Calculated properties

We ran optB88-vdW//rev-vdW-DF2 on the elementary step Al(CH3)2Cl* + * → Al(CH3)Cl* + CH3* on Al-terminated NiAl(100) (remark: the same calculation in rev-vdW-DF2 missed its lab check; it probably has a faster way to split; the top lies below the separated reactants or products) and found that its activation energy from the adsorbed reactant is -0.01 eV and its apparent activation energy relative to the gas-phase reactant is -2.02 eV.
We ran r²SCAN on the Si-vacancy pair (SiB–VB) in c-BN (in its lowest form at each charge) (remark: not checked against measurements) and found that its minimum principal component of the elastic dipole tensor for q = 0 (positive = expansive) is 15.4 eV, its P2 (q = 0), elastic dipole tensor eigenvalue with P1 ≤ P2 ≤ P3 (positive for expansion) is 17.2 eV and its maximum eigenvalue of the elastic dipole tensor Pij for q = 0 (positive = expansive) is 24.1 eV.
We ran r2SCAN with semicore states on an O atom (bonded to 1 In and 3 Zn at 1.93 to 2.15 Å) in amorphous oxide of In and Zn in the atomic ratio 1:1 (defect-free, quenched sample 7) (remark: such values missed their lab check; a learned potential made the glass) and found that its oxygen-17 quadrupolar coupling C_Q is -1.94 MHz.
When the gas-phase silylation Ni(acac)2 + SiH2Cl2 → Ni(SiHCl2)(acac) + Hacac (Hacac: acetylacetone (enol), acac: acetylacetonate) is calculated with PW6B95-D3(BJ)//ωB97X-D3(BJ) (remark: not checked against measurements; the saddle lies below the separated products; a ground state's spin is unsure), the activation enthalpy ΔH‡ at 298 K for the triplet pathway from isolated reactants is 121.7 kJ/mol.
When a Zn atom (bonded to 4 O at 1.94 to 2.01 Å) in amorphous oxide of Ga and Zn in the atomic ratio 1:1 (defect-free, quenched sample 7) is calculated with r2SCAN with semicore states (remark: such values missed their lab check; a learned potential made the glass), the C_Q (e²qQ/h) of ⁶⁷Zn is 11.3 MHz.
When the band of the symmetric C-H stretch of CH3 bonded to N (2 modes per cell) at the reacting site after the step SiMe3(NMe2) → SiMe3* + NMe2* on bare α-quartz SiO2(0001), closed by siloxane bridges (1.4 nm² cell) is calculated with rev-vdW-DF2 (remark: not checked against measurements; the product may have lower forms), the IR intensity per cell with the field normal to the surface is 39 km/mol.
When an O atom (bonded to 1 In and 2 Ga; to 2 In and 2 Ga without the defect; 3.60 Å from the defect) at interstitial H (charge +1; as a hydroxyl; nearest metals Ga at 2.4 Å, Ga at 2.5 Å, Zn at 2.9 Å, In at 3.1 Å and Ga at 3.2 Å) in a-InGaZnO (In:Ga:Zn = 1:2:1) is calculated with r²SCAN (remark: such values missed their lab check; a learned potential made the glass), the oxygen-17 quadrupolar coupling C_Q is 3.64 MHz and the EFG tensor asymmetry is 0.88.
We ran PBEsol on HSE06 geometries on Hf on Al's site next to Ti on Al's site in wurtzite AlN (P63mc) (charge 0, spin 1, about C1 symmetry, nucleus: Hf with 4 N at 2.02 to 2.09 Å, part of the defect, 2.91 Å from the atom with the most spin) (remark: hardly checked against measurements for such a metal; the isotropic part lacks core polarization) and found that its isotropic hyperfine coupling constant of ¹⁷⁷Hf is 18.1 MHz and its ¹⁷⁷Hf anisotropic hyperfine parameter b (A∥ = a + 2b) is 10.4 MHz.
When Sn substituting for Zn at an a-type threading edge dislocation (TED) in zinc oxide (ZnO) (P63mc) (Burgers vector 1/3⟨11-20⟩, line along [0001], glide plane (1-100), core structure: 8 ring, one defect per 10.4 Å of line) is calculated with HSE06 on r2SCAN geometries (remark: the same calculation in r2SCAN missed its lab check in Si), the segregation energy to the dislocation with EF at VBM + 0.21 eV, sign chosen so that positive means attraction is 1.14 eV and the segregation energy to the dislocation with EF at VBM + 2.45 eV, sign chosen so that positive means attraction is 1.89 eV.
We ran r2SCAN with semicore states on an O atom (bonded to 3 Ga at 1.81 to 1.97 Å) (the lower in coupling of 2 such) in amorphous form of Ga2O3 (defect-free, quenched sample 7) (remark: such values missed their lab check; a learned potential made the glass) and found that its oxygen-17 quadrupolar coupling C_Q is 4.56 MHz.
We ran PBEsol at r2SCAN's lattice on the In-Li pair (InGa–LiGa) in wurtzite GaN (charge -2, Cs symmetry, local vibrational mode: the 2nd highest of 9, mostly of atoms other than the defect's Li) (remark: may lie within the host's longitudinal optical band) and found that its harmonic vibrational wavenumber is 734 cm-1.
When the N-H pair (N_O–H_i) in zircon-type HfSiO4 (in its lowest form at each charge) is calculated with HSE06 (remark: not checked against measurements), the formation energy change ΔE_form at the VBM for defect charge +2 and a -1.5% hydrostatic change in cell volume is 101 meV, the formation energy change ΔE_form at the VBM for defect charge +2 and a +1.5% hydrostatic change in cell volume is -110 meV, the formation energy at -2% (001) biaxial strain relative to the unstrained crystal, charge state +2, Fermi level at the valence band maximum is 75 meV, the formation energy at +2% (001) biaxial strain relative to the unstrained crystal, charge state +2, Fermi level at the valence band maximum is -130 meV, the change in defect formation energy at -1% strain under uniaxial stress along [100] for charge state +2, most favorable orientation, Fermi level at the VBM is -4 meV and the change in defect formation energy at +1% strain under uniaxial stress along [100] for charge state +2, most favorable orientation, Fermi level at the VBM is -51 meV.
We ran r²SCAN on a Zn atom (bonded to 4 O; 3.82 Å from the defect) at interstitial H (charge +1; as a hydroxyl; nearest metals Zn at 2.3 Å, Zn at 2.3 Å, Zn at 2.5 Å, Zn at 2.6 Å and Zn at 2.6 Å) in amorphous Ga-Zn oxide (Ga:Zn = 1:5) (remark: such values missed their lab check; a learned potential made the glass) and found that its C_Q (e²qQ/h) of ⁶⁷Zn is 20.2 MHz and its EFG tensor asymmetry is 0.74.
We ran harmonic transition-state theory on RPBE//rev-vdW-DF2 on NH2* → NH* + H* on Rh(211) at a NH precoverage of 9.4 nm⁻² (1.07 nm² cell) and found that its log10 of the rate constant of the forward reaction in s⁻¹ at 200 °C is -3.8, its log10 of the rate constant of the forward reaction in s⁻¹ at 300 °C is -0.8, its log10 of the rate constant of the forward reaction in s⁻¹ at 400 °C is 1.2 and its base-10 logarithm of the per-site reverse rate constant in s⁻¹ at 300 °C and unit coverages is 6.0.
We ran binary-encounter-Bethe (BEB) theory on G0W0 levels//ωB97X-D3(BJ) on gaseous SnCl3(OMe) (name: trichloro(methoxo)tin) (remark: not checked against measurements) and found that its electron-impact total ionization cross section (TICS) at 12 eV is 0.0636 Å², its electron-impact total ionization cross section (TICS) at 15 eV is 1.94 Å², its electron-impact total ionization cross section (TICS) at 20 eV is 6.18 Å², its electron-impact total ionization cross section (TICS) at 30 eV is 12.1 Å², its electron-impact total ionization cross section (TICS) at 50 eV is 16.8 Å² and its electron-impact total ionization cross section (TICS) at 70 eV is 17.7 Å².
We ran ωB97M-V//ωB97X-D3(BJ) on the gas-phase dissociation B(iPr)3⁺ → B(iPr)2 + iPr⁺ (remark: not checked against measurements) and found that its reaction energy for dissociation at 0 K is 2.80 eV.
When a Cl atom (bonded to Nb, and to Ir of the surface; one of 4 alike) of intact adsorbed NbCl5 on Ir(111) (clean surface) (coverage 0.98 per nm²) is calculated with r2SCAN ΔSCF on r2SCAN+rVV10 geometries (remark: not checked against measurements), the ΔEB(Cl 2p3/2) + Φ(adsorbate-free surface), relative to the average over 5 Cl bonded to Nb in gaseous NbCl5 is -2.17 eV, the initial-state part of the Cl 2p3/2 shift (relative to Cl bonded to Nb in gaseous NbCl5, a mean over 5 such atoms, after adding the adsorbate-free surface's work function) is 0.31 eV and the final-state (screening) part of the Cl 2p3/2 shift (relative to Cl bonded to Nb in gaseous NbCl5, a mean over 5 such atoms, after adding the adsorbate-free surface's work function) is -2.48 eV.
We ran LC-ωPBE-D3(BJ)/SMD//B3LYP-D4 on water attack on B(OH)2–OSi(OH)3 with B–O bond rupture in the aqueous phase (molecular model of borosilicate glass) (2 further explicit waters, in pure water, associative path) (remark: this method missed its lab check; the change with temperature is unreliable) and found that its common logarithm of the transition-state theory (TST) rate per bond per second in pure water at 80 °C is 0.9 and its common logarithm of the transition-state theory (TST) rate per bond per second in pure water at 160 °C is 1.3.
We ran DD-RSH-CAM on As substituting for Se (AsSe) in magnesium zinc selenide (MgZnSe2) (P-4m2) (an ordered alloy) (remark: this method missed its lab check on levels) and found that its ZPL of the conduction-band-to-defect transition (initial charge state 0) is 2.12 eV, its relaxation energy for electron capture in charge state 0 is 0.59 eV, its average phonon energy for electron capture in charge state 0 is 30 meV, its lower limit of the Huang-Rhys parameter for electron capture at q = 0 is 19.8, its classical barrier height Eb for radiationless electron capture at defect charge 0 is 0.99 eV and its peak photon energy emitted if electron capture by the 0 charge state is radiative is 1.53 eV.
We ran ωB97X-D3(BJ) on the reactant-side complex (gas-phase ligand exchange, Hf(CH3)2I2 + Al(CH3)3 → Hf(CH3)3I + Al(CH3)2I) (singlet) and found that its Al–I distance (bond formed in the reaction) is 4.58 Å and its Al–I Mayer BO (bond made in the reaction) is 0.00.
When the Mg-Cu pair (Mg_Al–Cu_i) in α-Al2O3 (charge +1, spin 1/2, about C1 symmetry, nucleus: Cu with 6 O at 1.94 to 2.09 Å, 1 Mg at 2.20 Å and 1 Al at 2.26 Å, part of the defect and with the most spin) is calculated with DD-PBE0 on HSE06 geometries (remark: transition-metal guests' couplings missed their lab check; the orbital term is left out, and may be large), the axial hyperfine parameter b of copper-63 (A∥ = a_iso + 2b) is -291 MHz.
We ran optB88-vdW//rev-vdW-DF2 on *PtF6 + *H → *PtF5 + *HF on Pt(111) (remark: the same calculation in rev-vdW-DF2 missed its lab check; the path may rise further; only an estimate, as no saddle converged) and found that its reaction barrier referenced to the separately adsorbed reactants is 0.45 eV.
When gaseous PtH(CH2CHCH2)2(CH3) is calculated with ωB97X-D3(BJ) (remark: a species has a lower, rearranged form), the net dipole moment is 2.13 D.
We ran G0W0@ωB97X-D3(BJ)//ωB97X-D3(BJ) on gaseous Hf(NMe2)3(OSiH3) (name: tris(dimethylamido)(siloxo)hafnium) (remark: not checked against measurements) and found that its binding energy of occupied level 7, counted from the highest, with levels of like energy grouped is 13.9 eV, its binding energy of occupied level 8, counted from the highest, with levels of like energy grouped is 15.0 eV, its binding energy of occupied level 9, counted from the highest, with levels of like energy grouped is 15.4 eV, its binding energy of occupied level 10, counted from the highest, with levels of like energy grouped is 15.9 eV, its binding energy of occupied level 11, counted from the highest, with levels of like energy grouped is 17.6 eV and its binding energy of occupied level 12, counted from the highest, with levels of like energy grouped is 19.8 eV.
We ran PBEsol on a Fe monomer at a close-packed step on Cu(100) (remark: the same calculation in r2SCAN+rVV10 missed its lab check on barriers) and found that its upper-terrace diffusion barrier (hopping) is 0.691 eV, its barrier to adatom hopping along the ascending step edge, on the lower terrace side is 0.401 eV, its hopping barrier for interlayer transport down the step, measured from the upper-edge site is 1.109 eV, its ΔEES for the hopping mechanism, ETS(descent) − ETS(terrace) is 0.525 eV, its step-descent barrier by exchange, from the upper step edge is 0.469 eV and its Ehrlich–Schwoebel barrier for exchange (step-descent saddle energy minus terrace saddle energy) is -0.115 eV.
We ran rev-vdW-DF2 on H at one outermost-plane Si site of the Si-terminated MnP-type RhSi(011) slab (axes b < a < c, H sits at the side of the vacancy, whose formation is included) and found that its H z-coordinate relative to the top atoms of the clean slab (positive towards vacuum) is -0.02 Å, its deviation of the hydrogen atom from the regular lattice position is 1.05 Å, its shortest H–Rh distance is 1.75 Å, its partial charge on H from Bader analysis is -0.17 e and its maximal displacement magnitude among host atoms is 0.15 Å.
When Er on Pb's site in PbZrO3 (Pbam) (on the 4h site with 8 O neighbours at a mean 2.73 Å, with the pure elements as reservoirs) is calculated with HSE06 (remark: the guest's 4f shell is frozen; not checked against measurements), the formation energy with the Fermi level at midgap is -5.63 eV, the equilibrium charge state for a mid-gap Fermi level is 1 e, the formation energy at the VBM for charge state +1 is -7.59 eV and the formation energy at the VBM for charge state -1 is -0.45 eV.
We ran detailed balance with unit sticking on optB88-vdW//rev-vdW-DF2 on SiBr3Cl on Si-terminated HfSi(210) (b < c < a setting) (remark: the same calculation in rev-vdW-DF2 missed its lab check on binding energies) and found that its log10 of the rate constant for desorption in s⁻¹ at 200 °C is 7.2, its log10 of the rate constant for desorption in s⁻¹ at 300 °C is 8.8 and its log10 of the rate constant for desorption in s⁻¹ at 400 °C is 9.9.
We ran r²SCAN on Re substituting for Zr (ReZr) in ZrSiO4 (I41/amd) and found that its shortest Re–O separation, defect charge +3 is 1.95 Å, its off-center displacement of Re (charge state +3) is 0.01 Å, its shortest Re–O separation, defect charge +2 is 2.02 Å, its off-center displacement of Re (charge state +2) is 0.01 Å, its shortest Re–O separation, defect charge 0 is 2.04 Å and its off-center displacement of Re (charge state 0) is 0.33 Å.
When gaseous AlMe2(NMe3) (name: dimethyl(trimethylamine)aluminium) is calculated with binary-encounter-Bethe (BEB) theory on G0W0 levels//ωB97X-D3(BJ) (remark: not checked against measurements), the incident electron energy at maximum ionization cross section is 67 eV.
When Rh substituting for Ge (RhGe) in zincblende GeSi (F-43m) is calculated with r2SCAN with HSE06 band edges, the ZPL of the conduction-band-to-defect transition (initial charge state +1) is 0.73 eV.
When a Ga atom (bonded to 4 O at 1.83 to 1.93 Å) in amorphous oxide of In and Ga in the atomic ratio 3:1 (defect-free, quenched sample 7) is calculated with LAK on r2SCAN geometries (remark: such values missed their lab check; a learned potential made the glass; the sign means little, as η is near 1), the ⁷¹Ga quadrupolar coupling constant C_Q is -17.1 MHz.